Calculated properties

Task: estimate the HSE06 on r2SCAN geometries result for a Zn atom (neighbours O at 1.85, 1.90 and 1.91 Å; nearest metal Zn at 3.04 Å; 2.46 Å from the defect) at an O vacancy (charge +2; the missing O was bonded to 2 In and 2 Zn; nearest metals In at 2.2 Å, Zn at 2.5 Å, Zn at 2.5 Å, In at 2.7 Å and In at 3.2 Å) in amorphous oxide of In and Zn in the atomic ratio 1:3 (remark: such values missed their lab check; a learned potential made the glass).
Answer: ⁶⁷Zn quadrupole coupling constant (C_Q) 57.4 MHz and EFG asymmetry parameter η 0.20

Task: estimate the DFT-r2SCAN result for a Zn atom (bonded to 4 O; 3.54 Å from the defect) at an O vacancy (charge 0; the missing O was bonded to 1 In and 3 Zn; nearest metals Zn at 1.6 Å, In at 1.6 Å, Zn at 2.3 Å, Zn at 3.0 Å and Zn at 3.1 Å) in low-density a-InGaZnO<sub>4</sub> model with ρ = 4.75 g·cm⁻³ (remark: such values missed their lab check; a learned potential made the glass; includes a lasting rearrangement of the glass; the sign means little, as η is near 1).
Answer: ⁶⁷Zn quadrupole coupling constant (C_Q) 23.3 MHz and EFG asymmetry parameter η 0.95

Task: estimate the LAK on r2SCAN geometries result for a Zn atom (bonded to 5 O; 2.87 Å from the defect) at an O vacancy holding one H (charge +1; as H on metal; the missing O was bonded to 4 In; nearest metals In at 1.9 Å, In at 2.2 Å, In at 2.5 Å, Zn at 2.9 Å and In at 2.9 Å) in amorphous In-Zn oxide (In:Zn = 1:2) (remark: such values missed their lab check; a learned potential made the glass).
Answer: ⁶⁷Zn quadrupole coupling constant (C_Q) 13.1 MHz

Task: estimate the LAK on r2SCAN geometries result for a Zn atom (bonded to 4 O at 1.91 to 2.04 Å) (the lower in coupling of 2 such) in amorphous In-Ga-Zn oxide (In:Ga:Zn = 1:1:4) (defect-free, quenched sample 3) (remark: such values missed their lab check; a learned potential made the glass).
Answer: ⁶⁷Zn quadrupole coupling constant (C_Q) 14.7 MHz